Calculated properties

| formula | space group | case | functional | remark | result |
|---|---|---|---|---|---|
| Ta₃W₂Mo | #156 | - | rev-vdW-DF2 | doubtful: it includes the strain energy of another functional's geometry | formation energy -0.08 eV/atom |
| AgCuIn2S4 | I-42m | (100) surface, 8.5 Å film | DFT (r2SCAN) | - | γ_surf 0.99 J m⁻² |